Computed values

| compound | symmetry | system | theory | remark | log₁₀[D(100 °C)/(m² s⁻¹)] | log₁₀[D(400 °C)/(m² s⁻¹)] | log₁₀[D(800 °C)/(m² s⁻¹)] | Arrhenius activation energy E_a of diffusion at 400 °C [eV] | base-10 logarithm of the Arrhenius prefactor for diffusion in m²/s at 400 °C |
|---|---|---|---|---|---|---|---|---|---|
| CW | P-6m2 | Heᵢ migration, parallel to [001], where diffusion is fastest | PBEsol + harmonic transition-state theory on rescaled r2SCAN geometries and vibrations | not checked against measurements | -19.8 | -13.8 | -11.0 | 1.00 | -6.3 |